Formula	Symmetry	System	Method	Remark	Result
LiNiH3	No. 221	neutral missing H atom (VH), cell size N_atoms = 40	r²SCAN	-	average outward displacement of the defect's nearest neighbors -0.026 angstrom; maximum host-atom displacement 0.087 angstrom
Sr4MoAlO8	No. 65	neutral missing O atom (VO) (next to 1 Mo), cell size N_atoms = 28	r²SCAN	doubtful: differences from other cells or methods may come from unequal k-meshes, smearings or other settings	maximum local spin moment 1.197 Bohr magnetons
HfTiS2Se2	No. 12	two-dimensional crystal, 1 monolayer	LDA	-	ionisation energy 5.7 eV
PtPd8As2	C2/m	(110) surface, 3.8 Å film	r²SCAN+SOC	-	near-Fermi-level density of states (DOS, window half-width ≈ 0.2 eV) 0.728 states/eV per atom
CdHgOSe	No. 29	-	HSE06	doubtful	calculated Eg 0.3 eV
SrCaSi2N2	No. 11	-	r²SCAN	-	mean atomic volume 17 Å³ per atom
PtNiAl3	No. 156	-	PBEsol	-	near-Fermi-level density of states (DOS, window half-width ≈ 0.4 eV) 0.239 states/eV per atom
LaScPd2	P4/mmm	neutral La vacancy, 32-atom cell	r²SCAN	-	average outward displacement of the defect's nearest neighbors -0.062 angstrom; maximum host-atom displacement 0.424 angstrom
Ga4Al3AsSb6	No. 8	substitutional In on the Ga site (InGa) (site 3 of 4), 1/12 substitution	optB88-vdW	-	calculated gap between the highest occupied and lowest unoccupied levels 0.000 eV
TiNb2	No. 139	substitutional Ta on the Ti site (TaTi), 1/9 substitution	r²SCAN+SOC	doubtful: it includes the strain energy of another functional's geometry	substitution energy E_sub -0.1 eV
CrB-type LaGa	Cmcm	(100) surface, 4.5 Å film	r²SCAN	-	electron work function 2.7 eV
LiBaP (11-20)	No. 194	film 9.0 angstroms in thickness	WC	-	ionisation energy 2.9 eV
AlB2 (10-11)	No. 191	film 10.2 angstroms in thickness	r²SCAN+D3(BJ)-ATM	-	specific surface energy 1.8 J/m2
Li4Sr2AsPH2	No. 38	-	HSE06	-	enthalpy of formation -0.8 eV atom⁻¹
CoNi2Te2 (010)	No. 72	film 20.7 angstroms in thickness	HISS	-	calculated Eg 0.0 eV
BaZrN2 (100)	No. 129	film 6.2 angstroms in thickness	HSE06	-	specific surface energy 1.1 J/m2
In5N2AsSb2 (010)	No. 8	film 8.0 angstroms in thickness	N12	-	calculated minimum direct band gap 0.543 eV
NaSrPb3B3N6	No. 166	-	PBEsol	-	isotropic shear modulus μ (Hill approximation) 39.66 GPa; modulus of elasticity (Hill average) 102.4 GPa; highest Gamma-point phonon wavenumber of the calculated cell 1648 cm^-1; Voigt-Reuss-Hill Poisson ratio ν_VRH 0.291; longitudinal sound speed in the polycrystalline material 4.500 km s⁻¹; transverse wave speed cT in a polycrystalline solid 2.444 km s⁻¹
Ti4Nb4Ir (100)	No. 139	film 9.6 angstroms in thickness	r²SCAN+SOC	doubtful: it includes the strain energy of another functional's geometry	specific surface energy 2.0 J/m2
Nb3N	No. 62	-	PBEsol	-	enthalpy of formation -0.7 eV atom⁻¹
Y2Pt3PdGa4	C222	Ge substituting for Ga (site 2 of 3), 1 in 12	r²SCAN+rVV10	-	near-Fermi-level density of states (DOS, window half-width ≈ 0.4 eV) 0.477 states/eV per atom
Ru4IrPtNi2Al8	No. 42	-	r²SCAN	-	mean atomic volume 13 Å³ per atom
Ba8IrO2	No. 2	neutral missing Ba atom (VBa) (9-fold site), cell size N_atoms = 33	r²SCAN	doubtful: the average over energy may be far from the value at the Fermi level itself, and can even change the other way	near-Fermi-level density of states (DOS, window half-width ≈ 0.4 eV) 0.825 states/eV per atom
AgZn4	I4/mmm	neutral Zn vacancy (next to 12 Zn), 25-atom cell, Ag-rich	SOGGA	doubtful: it includes the strain energy of another functional's geometry	formation energy E_f 0.7 eV